DFT results

tetragonal YRh₄Zn₈ (space group I4/mmm) by r2SCAN -> free-carrier plasma energy without interband screening 4.66 eV, lowest unscreened intraband plasma energy over electric-field directions 3.24 eV, lowest plasmon frequency 13.39 eV, quasi-static Q_LSPR (−ε1/ε2) at 633 nm 0.27, fraction of incident sunlight absorbed by an opaque specimen 37 %, light transmittance τv of a 10 nm layer 35 %
hexagonal Mg₄RhPdSi₂ (space group P6̄m2) by r2SCAN -> free-carrier plasma energy without interband screening 4.99 eV, lowest unscreened intraband plasma energy over electric-field directions 0.89 eV, lowest plasmon frequency 15.77 eV, fraction of incident sunlight absorbed by an opaque specimen 45 %, light transmittance τv of a 10 nm layer 33 %, hyperbolic window width 0.77 eV